DFT results

Task: estimate the r2SCAN+rVV10 result for BaAu<sub>2</sub>As<sub>4</sub> (Fddd).
Answer: 4p-projected electron count per As site in the occupied bands 3.6 and occupied As 4p band center relative to the valence band maximum -3.37 eV

Q: What does r2SCAN+rVV10 give for CsHf<sub>2</sub>Cl<sub>9</sub> (P2/c)?
A: The 5p-projected electron count per Cs site in the occupied bands is 6.0, the occupied Cs 5p band center relative to the valence band maximum is -5.74 eV, the 5d-projected electron count per Hf site in the occupied bands is 2.4, the 3p-projected electron count per Cl site in the occupied bands is 5.4 and the occupied Cl 3p band center relative to the valence band maximum is -1.40 eV.

Task: estimate the r²SCAN result for Sr<sub>2</sub>IrInN (P4/mmm).
Answer: 2p-projected electron count per N site in the occupied bands 4.2 and nitrogen 2p band centre (filled states only, Fermi level at zero) -5.05 eV

Q: What does r²SCAN give for Ag2Ga6Al (R3)?
A: The 3p-projected electron count per Al site in the occupied bands is 2.0 and the aluminum 3p band centre (filled states only, Fermi level at zero) is -4.29 eV.

Task: estimate the r²SCAN result for Pd12In3Bi (P4/mmm).
Answer: 4d-projected electron count per Pd site in the occupied bands 9.4, palladium 4d band centre (filled states only, Fermi level at zero) -2.49 eV, 5s-projected electron count per In site in the occupied bands 1.1, indium 5s band centre (filled states only, Fermi level at zero) -5.90 eV, 5p-projected electron count per In site in the occupied bands 1.9 and indium 5p band centre (filled states only, Fermi level at zero) -3.60 eV

Task: estimate the r2SCAN+U result for Ni<sub>2</sub>CoMn<sub>3</sub>(PO<sub>4</sub>)<sub>6</sub> (P1).
Answer: 3p-projected electron count per P site in the occupied bands 1.0, occupied P 3p band center relative to the valence band maximum -6.13 eV, 2p-projected electron count per O site in the occupied bands 5.1 and occupied O 2p band center relative to the valence band maximum -3.97 eV

Q: What does r²SCAN give for AcAgHg<sub>2</sub>F<sub>8</sub> (I-4m2)?
A: The 4d-projected electron count per Ag site in the occupied bands is 10, the occupied Ag 4d band center relative to the valence band maximum is -0.38 eV, the 5d-projected electron count per Hg site in the occupied bands is 9.9, the occupied Hg 5d band center relative to the valence band maximum is -5.04 eV, the 6d-projected electron count per Ac site in the occupied bands is 0.9 and the occupied Ac 6d band center relative to the valence band maximum is -4.28 eV.

Task: estimate the r²SCAN result for Pd<sub>4</sub>PtZn<sub>3</sub> (Pmmm).
Answer: 4d-projected electron count per Pd site in the occupied bands 9.5, palladium 4d band centre (filled states only, Fermi level at zero) -2.89 eV, 5d-projected electron count per Pt site in the occupied bands 9.2, platinum 5d band centre (filled states only, Fermi level at zero) -2.63 eV, 3d-projected electron count per Zn site in the occupied bands 10 and zinc 3d band centre (filled states only, Fermi level at zero) -7.18 eV

Task: estimate the r²SCAN result for YPdGe<sub>2</sub> (Cmcm).
Answer: 4p-projected electron count per Ge site in the occupied bands 2.9 and germanium 4p band centre (filled states only, Fermi level at zero) -3.51 eV

Q: What does r²SCAN give for Zr<sub>2</sub>Pt<sub>2</sub>Ag (P4/mbm)?
A: The 4d-projected electron count per Zr site in the occupied bands is 3.0, the zirconium 4d band centre (filled states only, Fermi level at zero) is -2.84 eV, the 5d-projected electron count per Pt site in the occupied bands is 8.9, the platinum 5d band centre (filled states only, Fermi level at zero) is -4.01 eV, the 4d-projected electron count per Ag site in the occupied bands is 9.8 and the silver 4d band centre (filled states only, Fermi level at zero) is -4.78 eV.

Q: What does r²SCAN give for LaPt<sub>2</sub>Ga<sub>2</sub> (P4/nmm)?
A: The 5d-projected electron count per La site in the occupied bands is 2.0, the lanthanum 5d band centre (filled states only, Fermi level at zero) is -2.78 eV, the 4f-projected electron count per La site in the occupied bands is 0.2, the lanthanum 4f band centre (filled states only, Fermi level at zero) is -2.03 eV, the 5d-projected electron count per Pt site in the occupied bands is 8.9 and the platinum 5d band centre (filled states only, Fermi level at zero) is -3.56 eV.

Task: estimate the r²SCAN result for Cu<sub>2</sub>ZrTeSe<sub>2</sub> (C2/m).
Answer: 3d-projected electron count per Cu site in the occupied bands 9.7, occupied Cu 3d band center relative to the valence band maximum -2.82 eV, 4d-projected electron count per Zr site in the occupied bands 2.8, occupied Zr 4d band center relative to the valence band maximum -3.28 eV, 5s-projected electron count per Te site in the occupied bands 1.8 and occupied Te 5s band center relative to the valence band maximum -11.36 eV

Q: What does r²SCAN give for V<sub>4</sub>WFe<sub>5</sub> (P4/mmm)?
A: The 3d-projected electron count per V site in the occupied bands is 3.9, the vanadium 3d band centre (filled states only, Fermi level at zero) is -2.35 eV, the 5d-projected electron count per W site in the occupied bands is 5.1, the tungsten 5d band centre (filled states only, Fermi level at zero) is -2.74 eV, the 3d-projected electron count per Fe site in the occupied bands is 6.7 and the iron 3d band centre (filled states only, Fermi level at zero) is -2.97 eV.

Task: estimate the r2SCAN+U result for 6H-BaFeO3 (P63/mmc).
Answer: 5p-projected electron count per Ba site in the occupied bands 5.9, barium 5p band centre (filled states only, Fermi level at zero) -10.89 eV, 3d-projected electron count per Fe site in the occupied bands 5.7, iron 3d band centre (filled states only, Fermi level at zero) -6.23 eV, 2p-projected electron count per O site in the occupied bands 5.1 and oxygen 2p band centre (filled states only, Fermi level at zero) -2.79 eV

Q: What does r²SCAN give for CaY5 (P-62m)?
A: The 4d-projected electron count per Y site in the occupied bands is 2.1 and the yttrium 4d band centre (filled states only, Fermi level at zero) is -0.98 eV.

Task: estimate the r2SCAN+rVV10 result for Sn<sub>4</sub>AsTe<sub>2</sub>S (P2/m).
Answer: 5s-projected electron count per Sn site in the occupied bands 1.8, tin 5s band centre (filled states only, Fermi level at zero) -6.24 eV, 5p-projected electron count per Sn site in the occupied bands 1.9, 4s-projected electron count per As site in the occupied bands 1.7, arsenic 4s band centre (filled states only, Fermi level at zero) -10.73 eV and 4p-projected electron count per As site in the occupied bands 3.6

Task: estimate the r2SCAN+U result for NiFeGaO<sub>4</sub> (P4<sub>1</sub>22).
Answer: 4p-projected electron count per Ga site in the occupied bands 0.7, occupied Ga 4p band center relative to the valence band maximum -4.30 eV, 2p-projected electron count per O site in the occupied bands 5.1 and occupied O 2p band center relative to the valence band maximum -3.21 eV

Task: estimate the r²SCAN result for CaAsP (Cc).
Answer: 4s-projected electron count per As site in the occupied bands 1.7, occupied As 4s band center relative to the valence band maximum -11.12 eV, 4p-projected electron count per As site in the occupied bands 3.8, occupied As 4p band center relative to the valence band maximum -3.44 eV, 3p-projected electron count per P site in the occupied bands 3.9 and occupied P 3p band center relative to the valence band maximum -3.32 eV

Task: estimate the r²SCAN result for Ag<sub>4</sub>Au<sub>3</sub>Ga (Immm).
Answer: 4p-projected electron count per Ga site in the occupied bands 2.5 and gallium 4p band centre (filled states only, Fermi level at zero) -3.72 eV

Task: estimate the r²SCAN result for cubic Ca$_2$H$_6$LiMn (Fm-3m, cubic).
Answer: 3d-projected electron count per Mn site in the occupied bands 6.4, occupied Mn 3d band center relative to the valence band maximum -0.54 eV, 1s-projected electron count per H site in the occupied bands 1.5 and occupied H 1s band center relative to the valence band maximum -4.55 eV

Task: estimate the r²SCAN result for YMnNiC<sub>2</sub> (I-4m2).
Answer: 4d-projected electron count per Y site in the occupied bands 2.0, 3d-projected electron count per Mn site in the occupied bands 5.8, manganese 3d band centre (filled states only, Fermi level at zero) -2.51 eV, 3d-projected electron count per Ni site in the occupied bands 8.6, nickel 3d band centre (filled states only, Fermi level at zero) -3.35 eV and 2p-projected electron count per C site in the occupied bands 3.4

Task: estimate the r²SCAN result for LaAlS3 (Pna21).
Answer: 5d-projected electron count per La site in the occupied bands 1.6, 4f-projected electron count per La site in the occupied bands 0.2, occupied La 4f band center relative to the valence band maximum -1.30 eV, 3p-projected electron count per Al site in the occupied bands 1.6, 3p-projected electron count per S site in the occupied bands 4.8 and occupied S 3p band center relative to the valence band maximum -1.88 eV

Task: estimate the r2SCAN+rVV10 result for C8H5CoKO5 (C2/c).
Answer: 2p-projected electron count per C site in the occupied bands 2.4, occupied C 2p band center relative to the valence band maximum -6.45 eV, 2p-projected electron count per O site in the occupied bands 4.8 and occupied O 2p band center relative to the valence band maximum -5.23 eV

Task: estimate the r²SCAN result for Mg2Hf4Zr (Cmmm).
Answer: 5d-projected electron count per Hf site in the occupied bands 3.1, hafnium 5d band centre (filled states only, Fermi level at zero) -1.61 eV, 4d-projected electron count per Zr site in the occupied bands 3.2 and zirconium 4d band centre (filled states only, Fermi level at zero) -1.35 eV